Computed values

Within DFT-HSE06, a (110) slab of tetragonal Mg5SeS4 in I4/mmm (outermost layer Mg5SeS4, subsurface Mg5SeS4, from the bulk band edges) is found to have an electron affinity of 2.3 eV.

Within DFT-r2SCAN, a (11-1) slab of monoclinic Cu2ZnSiTeS3 in Cm (outermost layer a half-occupied layer of Zn, subsurface S, from the bulk band edges) is found to have an electron affinity of 4.0 eV.

Within DFT-HSE06, the (101) surface of BaZrN2 in P4/nmm (ending in Ba over N, from the bulk band edges) is found to have an electron affinity of 0.9 eV.

Within DFT-HSE06, a (110) slab of cubic Bi2(CO3)3 in I2_13 (outermost layer a half-occupied layer of CO, subsurface O, from the bulk band edges) is found to have an electron affinity of 2.5 eV.